DFT results

Crystal	Space group	Method	Plasma frequency [eV]	Rms Fermi velocity [×10⁵ m/s]	Resistivity times mean free path [×10⁻¹⁶ Ω m²]	Lowest plasma frequency [eV]	Highest plasma frequency [eV]	Resistivity times mean free path along best axis [×10⁻¹⁶ Ω m²]
hexagonal praseodymium gold germanide (PrAuGe)	P6$_3$mc	r2SCAN	2.21	3.92	49.2	1.54	2.48	40.5
tetragonal intermetallic HfZr$_2$TiCu$_2$	P4mm	r2SCAN	3.25	3.60	18.2	2.63	3.53	15.3
tetragonal intermetallic Pt$_{12}$Zn$_3$Ga	P4/mmm	r2SCAN	5.10	4.26	8.85	4.36	5.43	7.92
monoclinic FeGe$_2$ (iron digermanide)	C2/m	r2SCAN	2.55	3.77	29.8	1.83	3.27	18.5
ZrFeCoP2	I-4m2	r2SCAN	3.08	3.12	17.2	3.03	3.18	17.2
1T-niobium ditelluride	-	r2SCAN+rVV10	3.37	4.49	20.6	1.40	4.01	14.8
Sr2RhZn	Amm2	r2SCAN	3.50	5.38	22.8	2.52	4.44	14.9
monoclinic indium hafnium selenide (In$_2$Hf$_3$Se$_6$)	C2/m	r2SCAN+rVV10	2.94	4.96	28.5	1.00	3.53	19.8
Mg2AgAu9	P4/mmm	r2SCAN	7.53	11.5	10.2	7.44	7.58	10.1
Y2IrSe	R-3m	r2SCAN	3.99	5.04	16.5	3.82	4.08	15.6
monoclinic intermetallic Pd$_2$Zn$_{13}$	C2/m	r2SCAN	5.79	9.39	14.7	4.69	6.62	11.7
tetragonal intermetallic CoNi$_{15}$Al$_4$	P4/mmm	r2SCAN	3.74	3.27	13.4	2.93	4.09	11.3